First-principles data

the reaction Hf(N(CH3)2)2N* + H* → Hf(N(CH3)2)N* + HN(CH3)2* on Hf/N-terminated HfN(100) by r²SCAN+rVV10//rev-vdW-DF2 (remark: the same calculation in rev-vdW-DF2 missed its lab check; the program warned about an electronic state; the saddle is only one stage's, and another may be higher; a much lower path may exist; DFT didn't follow the whole path) → barrier height from the separately adsorbed reactants 2.74 eV
isolated neutral Na–K atom pair, zero of energy at infinitely separated atoms, lowest electronic state obtained by scalar-relativistic Hartree-Fock (remark: not checked against measurements) → interatomic potential at 1.5 Å 11.35 eV, interatomic potential at 1.6 Å 8.151 eV, interatomic potential at 1.8 Å 4.473 eV, interatomic potential at 2 Å 2.698 eV, interatomic potential at 2.2 Å 1.750 eV, interatomic potential at 2.4 Å 1.170 eV
monoclinic ZrO2 (P21/c), interstitial C, charge +2 by r2SCAN → O Bader charge averaged over 2 atoms located 1.3 Å from the center of the defect -1.31 e, Q_Zr (Bader, single atom at r = 2.4 Å from the defect centre) 2.63 e, Q_O (Bader, single atom at r = 2.4 Å from the defect centre) -1.33 e, Q_O (Bader, single atom at r = 2.5 Å from the defect centre) -1.28 e, Q_O (Bader, single atom at r = 2.6 Å from the defect centre) -1.28 e, Q_Zr (Bader, single atom at r = 2.6 Å from the defect centre) 2.62 e
Si-doped m-ZrO2 (P21/c), 6.25 cat% Si, -3% biaxial strain relative to the polar phase's (001) plane, lowest-energy orientation for this phase, one Zr30Si2O64 SQS cell by LDA (remark: not checked against measurements) → mean strain-clamped static permittivity, electronic plus ionic 18.9, strain-clamped static relative permittivity normal to the film, longest cell axis out of plane and unique twofold axis in plane 15.9, mean electronic dielectric constant 5.25, minimum principal static dielectric constant (clamped, constant strain) 15.8, intermediate principal static dielectric constant at constant strain 19.6, highest principal static k value at fixed strain 21.1